DFT results

## La2GeO2S3 [Pnma]
r²SCAN results
n(Ge 4p) per atom summed over filled states: 1.9
occupied Ge 4p band center relative to the valence band maximum: -5.00 eV
n(O 2p) per atom summed over filled states: 4.7
occupied O 2p band center relative to the valence band maximum: -1.84 eV
n(S 3p) per atom summed over filled states: 4.5
occupied S 3p band center relative to the valence band maximum: -1.95 eV

## Ca4NiO6 [R-3c]
r2SCAN+U results
mean net atomic charge of Ca from Bader analysis: 1.56 e
mean net atomic charge of Ni from Bader analysis: 1.44 e
mean net atomic charge of O from Bader analysis: -1.28 e

## Fe3MnPd12 [P4/mmm]
r²SCAN results
shear modulus of elasticity: 69.1 GPa
elastic modulus: 184 GPa
ν: 0.33
volumetric mass density: 10.7 g/cm^3
bulk modulus of elasticity: 181 GPa
A^U: 0.78

## AlCuHg2Te4 [Pmn21]
r2SCAN with spin–orbit coupling results
magnitude of the valence-band spin splitting: 1 meV
valence-band spin-splitting constant: 0.29 eV Å
spin-splitting energy ΔE (CB): 4 meV
conduction-band spin-splitting coefficient α: 0.57 eV Å